DFT results

According to phonons alone in r²SCAN, at 300 K, La4Ir2I3 [P-3m1] has a r2SCAN electron mean free path at 300 K of 2.4 nm.